Simulation summary

SbSe11Cl6 (P1), intermediate defect pair; HSE06+D3(BJ); calculated largest Eg near the Fermi energy 0.477 eV; calculated ε(lowest unoccupied) − ε(highest occupied) 0.000 eV
Ta2Pd4AgHg2 (C2/m); mBEEF (remark: doubtful: it includes the strain energy of another functional's geometry); ΔEf -0.09 eV per atom
TaMoSi (Ima2); HISS; near-Fermi-level density of states (DOS, window half-width ≈ 0.2 eV) 0.402 states/eV per atom
Ta2NbFe8Ga (P3m1), neutral V_{Ta} defect (next to 12 Fe, 1 Ga and 3 Nb), 36-atom supercell, elemental reference states; MACE-MPA-0 (machine-learned potential); defect formation enthalpy ΔHf 3.23 eV
NaLiNb2Se4 (P-3m1); PBEsol; ΔEf -1.10 eV per atom
Sc4Ru2GaSn (R-3m), As substituting for Sn, 1 in 4; MACE-MPA-0 (machine-learned potential); energy of substitution -0.62 eV
TeSe(010) surface (P212121), t_film = 13.1 Å; r2SCAN (remark: doubtful); near-Fermi-level density of states (DOS, window half-width ≈ 0.2 eV) 0.262 states/eV per atom
CaZrP (P4/nmm), (100) surface, 14.4 Å film; r2SCAN; near-Fermi-level density of states (DOS, window half-width ≈ 0.2 eV) 0.543 states/eV per atom
SrRuRhP2 (I-4m2), Zr substituting for Sr, 1 in 5; r2SCAN+SOC; near-Fermi-level density of states (DOS, window half-width ≈ 0.4 eV) 0.398 states/eV per atom
Ru6Al5P (Immm), neutral Al vacancy (site 1 of 3), 24-atom cell; r2SCAN+D3(BJ)-ATM; near-Fermi-level density of states (DOS, window half-width ≈ 0.4 eV) 0.685 states/eV per atom
nickel aluminate (I41/amd), Ta_{Ni} defect, 1 out of 4; r2SCAN (remark: doubtful: the run may have ended in a false, metastable or unconverged electronic or spin state); near-Fermi-level density of states (DOS, window half-width ≈ 0.4 eV) 0.068 states/eV per atom
Ti2TaB6 (P6/mmm), Ga_{B} defect, 1 out of 18; BEEF-vdW (remark: doubtful: it includes the strain energy of another functional's geometry); energy of substitution 4.08 eV
zinc diarsenide(001) surface (P43212), t_film = 14.5 Å; PBEsol; electron affinity 3.67 eV
MgZrAg(110) surface (P4/nmm), t_film = 11.6 Å; HSE06; calculated band gap 0.00 eV
Ga2BN3(100) surface (Imm2), t_film = 8.8 Å; HLE17; electron affinity 4.16 eV
Mg2YPd5 (I4/mmm), neutral V_{Pd} defect (next to 4 Mg, 6 Pd and 2 Y), 32 atoms per supercell; PBEsol; near-Fermi-level density of states (DOS, window half-width ≈ 0.4 eV) 0.354 states/eV per atom